{"formula": "Lu2PBi", "sg": "R-3m", "case": "(11-20) surface, 4.0 Å film", "xc": "PBE", "remark": "doubtful: it includes the strain energy of another functional's geometry", "surface energy [J/m²]": 0.83}